Measurements on PbTe (Fm-3m) find an electronic permittivity of 33.4 (5e+17 carriers per cm³, 300 K, p-type). DFT-r2SCAN predicts that rock-salt PbTe in Fm-3m has an electronic contribution to the dielectric constant of 23.45.
r2SCAN+rVV10 predicts that Rb2MgSiS4 in Fddd has a formation energy of -1.40 eV atom⁻¹.
PBE0 gives BaPb2F6 in I4/mmm a calculated direct gap Eg^dir of 6.82 eV, a density ρ of 6.71 g/cc and a decomposition energy ΔEd (compound minus competing phases) of 5 meV/atom.
r2SCAN+rVV10 gives RbInSe2 in I4/mcm (gap: HSE06, wavelength: 589, thickness: 500) a calculated Kane energy parameter of the lowest vertical band-to-band transition of 4.55 eV.
DFT-r2SCAN predicts that SrMg2Rh3 in P6/mmm has a formation energy of -0.27 eV atom⁻¹.
DFT-r2SCAN predicts that Ba3MnFe2O9 in P-6m2 has a net magnetic moment μ of 0.00 Bohr magnetons per atom.
r2SCAN+rVV10 predicts that RbScO2 in R-3m has a density ρ of 4.66 g/cc, a decomposition energy ΔEd (compound minus competing phases) of -44 meV/atom and an energy of cohesion of 5.69 eV atom⁻¹.
DFT-r2SCAN predicts that LaCo3PtBe4 in I4mm has a net magnetic moment μ of 0.00 Bohr magnetons per atom.